First-principles data

Ti2AlO (10-11) (space group P63/mmc, #194); DFT-r2SCAN; vacuum work function 3.83 eV
CePd2Sn3 (110) (space group Pbcm, #57); DFT-r2SCAN; vacuum work function 4.01 eV
Zr2Cu (space group C2/m), (40-1) surface; DFT-r2SCAN; vacuum work function 3.71 eV
YRhGe (space group Pnma), (201) surface; DFT-r2SCAN; vacuum work function 3.58 eV